Within r2SCAN shifted to the HSE06 gap, tetragonal Gd₂P₃N₇ (space group P4̄2₁m) is found to have a refractive index in the long-wavelength limit of 2.16, a high-frequency relative permittivity of 4.66, a n(589 nm) of 2.20, a long-wavelength Δn of 0.085, a birefringence (λ = 589 nm) of 0.093 and an Abbe number Vd of 41.